PBE+D3(BJ) gives zinc-blende cadmium(II) oxide(110) (3.6 Å thick layer) an ionization energy of 5.70 eV.
GGA-PBE gives the (001) surface of Ag2CO3 [P21/m] (4.9 Å film) (remark: doubtful: it includes the strain energy of another functional's geometry) a surface energy per unit area of 0.37 J/m².